DFT results

PET-OMAD-S (machine-learned potential) run on C6Si5Sn [P3m1, trigonal], P_C (site 6 of 6), substituted fraction x = 1/24 finished: energy of substitution = 1.08 eV
rSCAN run on C3Nb2Ta [P-3m1, trigonal], Ti_Nb, substituted fraction x = 1/8 (remark: doubtful: it includes the strain energy of another functional's geometry) finished: energy of substitution = -1.06 eV